rhombohedral Ti₃TaFe₈ (R3m, #160); r2SCAN; magnitude of ms(Ta) with SOC 0.57 μB; magnitude of ms(Fe) with SOC 2.44 μB; total spin moment (SOC included) 14.04 μB per formula unit
orthorhombic FeVTe₄ (Pmn2₁, #31); r2SCAN+rVV10; E_form -0.25 eV per atom
Ra3Al2Ge2 (Immm); r2SCAN; plasma frequency ωp 2.05 eV; rms Fermi velocity ⟨v_F²⟩^(1/2) 3.86 ×10⁵ m/s; product of electrical resistivity ρ and carrier mean free path λ 47.2 ×10⁻¹⁶ Ω m²; smallest principal plasma frequency 0.58 eV; Drude plasma energy (maximum over directions) 2.83 eV; figure of merit ρλ along the optimal transport axis 25.7 ×10⁻¹⁶ Ω m²
orthorhombic Hg₂PO₃F (Ibam, #72); r2SCAN; energy separation between the two highest valence bands 0.55 eV
triclinic MgSe₂O₇ (P1̄, #2); r2SCAN; electron effective mass at 15° from the normal to the ac plane 0.59 m₀; electron effective mass along a direction 13° from [101̄] 0.77 m₀; electron effective mass along a direction 19° from [11̄1] 0.84 m₀
rhombohedral TiSb₃(PO₄)₆ (R3, #146); r2SCAN+U; bulk modulus K 55 GPa
tetragonal La₂Pd₅Sn (I4mm, #107); r2SCAN; tin 5s occupation number per atom 1.4; Sn 5s-band center vs. EF (occupied states) -7.72 eV; tin 5p occupation number per atom 2.9; Sn 5p-band center vs. EF (occupied states) -2.54 eV
K2AuAs (Cmcm); r2SCAN+rVV10 shifted to the HSE06 gap; calculated onset–gap separation (E_onset − E_gap) 0.51 eV; direct optical absorption onset E_onset at 10 μm⁻¹ 2.30 eV; 589 nm absorption coefficient due to k-conserving transitions 1.4 per μm; η_max of an ideal 0.5 μm thick solar cell (direct transitions only) 19.7 %